Calculated properties

formula & space group & method & remark & volume [A^3/atom] \\
\hline
AgCo$_{2}$Sn & Pmm2 & r2SCAN & doubtful & 15.3 \\
CuIn$_{2}$Ni$_{3}$ & P-6m2 & PBE & - & 14.4 \\